Calculated properties

With r2SCAN+rVV10, we obtain for the reaction Si-O + HF → Si-F + H-O of one molecule with one Si-O bond in non-crystalline Si4O5N2 (at one 1.59 Å bond picked as typical, with the attacked Si bonded to 4 O, and the leaving O to 2 Si at an angle of 128° to the bond) (remark: a learned potential made the glass; the attacked bond doesn't fully break) a zero-point correction to the reaction energy (from the free gas and the empty glass) of 0.12 eV. Calculations on the ligand transfer F* + AlCl(CH3)2 → Cl* + AlF(CH3)2, which hands Cl to a top Hf atom (originally bonded to 5 F and 3 O) on fluorinated monoclinic HfO2(-111), with 18.3 F per nm² (1.31 nm² cell) with r2SCAN+rVV10 (remark: the ligand ends on another atom; the starting site has a lower form; the surface is metastable, as it has a lower form) yield a zero-point correction to the reaction energy (from the separated reactants to the separated products) of -0.01 eV. With r2SCAN+rVV10, we obtain for the etch step *TiCl + *Cl → TiCl2(g) (the Ti is an adatom, and takes Cl from the terrace) on Ti(0001) + 3.4 Cl nm⁻² (terrace) (1.19 nm² cell) (remark: r2SCAN+rVV10's magnetism here may be an artefact; the open-shell product is less sure) a zero-point correction to the reaction energy (to the separated products) of -0.03 eV. Calculations on the etch step *ReCl4 + *Cl → ReCl5(g) (the Re is an adatom, and takes Cl from the terrace) on Re(0001) + 3.8 Cl nm⁻² (terrace) (1.05 nm² cell) with r2SCAN+rVV10 (remark: the open-shell product is less sure) yield a zero-point correction to the reaction energy (to the separated products) of -0.01 eV. Calculations on the etch step *Al + *OH + HF(g) → *Al-F + H2O(g) (HF turning OH into H2O; once the site has reacted with 1 HF) on clean α-Al2O3(0001) (1.37 nm² cell) with r2SCAN+rVV10 (remark: a surface atom is also pulled from its site) yield a zero-point correction to the reaction energy (from the separated reactants to the separated products) of -0.04 eV. With r2SCAN+rVV10, we obtain for the reaction Ge (adatom) + Si (top layer) → Ge (top layer) + Si (adatom) (an adatom's exchange into the top layer) on clean Si(001)-2×1, strained by −1.5% in its plane (2.29 nm² cell) (remark: a bare dimer is flat rather than buckled in some state) a zero-point correction to the reaction energy of 0.00 eV. With r2SCAN+rVV10, we obtain for the reaction AsH2C(CH3)3(g) → AsHC(CH3)3* + H* (dissociative adsorption) at the two atoms of the upper terrace's last dimer (bare Si and bare Si) on clean Si(001)-2×1 with rebonded SB steps (4.73 nm² cell) (remark: a bare dimer is flat rather than buckled in some state; a structure isn't fully relaxed; the steps were kept buckled, though a level form with spins is lower in some methods) a zero-point correction to the reaction energy (from the separated reactants to the product) of 0.03 eV. Calculations on the etch step HCl(g) → Cl (on 1 Ga) + H (on 1 N) (HCl splitting its H-Cl bond, starting over Ga and N) on clean GaN(10-10) surface (0.99 nm² cell) with r2SCAN+rVV10 yield a zero-point correction to the reaction energy (from the separated reactants to the product) of 0.17 eV. With r2SCAN+rVV10, we obtain for the reaction H(g) + CH3* → CH4(g) (abstraction by a radical) at a surface C atom at a step's edge on otherwise H-covered 4H-SiC(0001) with bilayer steps (a neighbouring C bears H, 2.62 nm² cell) a zero-point correction to the reaction energy (from the separated reactants to the separated products) of 0.14 eV. With r2SCAN+rVV10, we obtain for the ligand transfer O* + CCl4 → O-CCl3* + Cl*, which hands Cl to a top Mg atom (originally bonded to 5 O) on clean MgO(100) (1.41 nm² cell) (remark: the ligand ends on another atom) a zero-point correction to the reaction energy (from the separated reactants to the product) of 0.04 eV. Calculations on the etch step *RuOCl2 + *Cl → RuOCl3(g) (the Ru is an adatom, and takes Cl from the terrace) on Ru(0001) + 6.0 Cl nm⁻² (terrace) (1.01 nm² cell) with r2SCAN+rVV10 (remark: the open-shell product is less sure) yield a zero-point correction to the reaction energy (to the separated products) of -0.04 eV. With r2SCAN+rVV10, we obtain for the reaction O-SiH2(NEt2)* + OH → O-SiH(NEt2)* + H2O (hydrogen abstraction by a radical; following O-H* + SiH2(NEt2)2 → O-SiH2(NEt2)* + HNEt2; the grafted Si is bonded to one O of the surface) on α-cristobalite SiO2(101) with 4.9 single silanols per nm² (1.63 nm² cell) a zero-point correction to the reaction energy (from the separated reactants to the separated products) of 0.09 eV.